Within r2SCAN, NaBe4N3 (Cmcm) is found to have an enthalpy of formation of -1.07 eV per atom.
Within r2SCAN, Ta2ON2 (I4/mmm) is found to have an enthalpy of formation of -1.73 eV per atom.
Within r²SCAN+rVV10, AgSbTe3 (P21/m) is found to have an enthalpy of formation of -0.08 eV per atom.
VTlH (Pmmn) was studied in r2SCAN, where its enthalpy of formation equals -0.12 eV per atom.
Within r²SCAN+rVV10, boron subphosphide (Cmce) is found to have an enthalpy of formation of -0.32 eV per atom. When B6P (R-3m) is measured, the formation enthalpy is -129.7 kJ/mol (298 K, from white phosphorus; uncertainty up to 25 kcal/mol; assumed Debye temperature used, vapour equilibrium).
YBiSnO6 (P21/c) was studied in r²SCAN+rVV10, where its enthalpy of formation equals -2.15 eV per atom.
Ca3MnAsF5 (R-3m) was studied in r²SCAN+U, where its enthalpy of formation equals -3.32 eV per atom.
Within LAK, Rb3Na2SiP3 (Pnma) is found to have an enthalpy of formation of -0.53 eV per atom.
Within r2SCAN, AgAs15O40 (C2) is found to have an enthalpy of formation of -1.08 eV per atom.
lithium iron nitride (Ibam) was studied in r2SCAN, where its enthalpy of formation equals -0.41 eV per atom.
Within r2SCAN, FeInZr2AsO5 (P21/c) is found to have an enthalpy of formation of -2.52 eV per atom.
lithium astatide (P63mc) was studied in r²SCAN+rVV10, where its enthalpy of formation equals -1.14 eV per atom.
Within r²SCAN+D4, antimony arsenide (R-3m) is found to have an enthalpy of formation of 0.03 eV per atom.
BiCu4O3 (Cc) was studied in r²SCAN+rVV10, where its enthalpy of formation equals -0.67 eV per atom.
Within r2SCAN, Fe3Ir8Ge (P-62m) is found to have an enthalpy of formation of 0.01 eV per atom.
Within r2SCAN, NiBe2 (P4/mmm) is found to have an enthalpy of formation of -0.31 eV per atom.
vanadium pentoxide (P321) was studied in r²SCAN+rVV10, where its enthalpy of formation equals -2.41 eV per atom. Experimentally, V2O5 (Pmmn) has a formation enthalpy of -1562 kJ/mol (298 K).
MgCoS2 (I-42d) was studied in r²SCAN+rVV10, where its enthalpy of formation equals -1.02 eV per atom.
Within r2SCAN, VGaSi2 (P4/nmm) is found to have an enthalpy of formation of -0.24 eV per atom.
Pd6Sn2Ge (Pnma) was studied in r2SCAN, where its enthalpy of formation equals -0.50 eV per atom.
Pt3RhO5 (P-3m1) was studied in r2SCAN, where its enthalpy of formation equals -0.52 eV per atom.
Within r2SCAN, WMnIr2 (Pmm2) is found to have an enthalpy of formation of -0.30 eV per atom.
Within r2SCAN, Sr3LaWN5 (P21/c) is found to have an enthalpy of formation of -1.21 eV per atom.
Within r2SCAN, BaCaPd2O5 (Cmcm) is found to have an enthalpy of formation of -1.68 eV per atom.
Within r²SCAN+rVV10, Bi2Te3-type In2Te3 (R-3m) is found to have an enthalpy of formation of -0.37 eV per atom. As measured, In2Te3 (F-43m) has a formation enthalpy of -45.8 kcal/mol (298 K).
Ca2CuSnGeAs (P63mc) was studied in r2SCAN, where its enthalpy of formation equals -0.73 eV per atom.
Within r2SCAN, Si3O4 (C2) is found to have an enthalpy of formation of -2.55 eV per atom.
Fe3O5 (P21/c) was studied in r²SCAN+U, where its enthalpy of formation equals -1.46 eV per atom.
Within HSE06, LiSrLa5Mo2Tc3O18 (P1) is found to have an enthalpy of formation of -2.63 eV per atom.
Within r2SCAN, stishovite (silica) is found to have an enthalpy of formation of -2.88 eV per atom. Measurements on SiO2 (P42/mnm) find a formation enthalpy of -874.4 kJ/mol (stishovite, 298 K).
Zn11Ga2O14 (P2/m) (no spin) was studied in r²SCAN+U, where its enthalpy of formation equals -1.78 eV per atom.
Within rev-vdW-DF2, K2BaTiS5 (P21) is found to have an enthalpy of formation of -1.48 eV per atom.